Simulation summary

Task: estimate the r²SCAN result for YNi$_{2}$In in P6$_{3}$/mmc.
Answer: energy of formation -0.40 eV/atom

Task: estimate the r²SCAN result for Sc$_{2}$B$_{3}$C in Pmm2.
Answer: volume 9.4 Å³/atom

Q: What does r2SCAN shifted to the HSE06 gap give for PbNbF$_{6}$ in C2/m?
A: The refractive index at 589 nm (at 20° from a) is 1.57, the refractive index at 589 nm (at 12° from c) is 1.60 and the refractive index at 589 nm (along b) is 1.62.

Q: What does r²SCAN give for Ta$_{4}$V$_{2}$Si$_{5}$ in Ibam?
A: The mean Bader basin volume (Ta) is 14.5 Å³, the mean Bader basin volume (V) is 10.2 Å³ and the mean Bader basin volume (Si) is 16.1 Å³.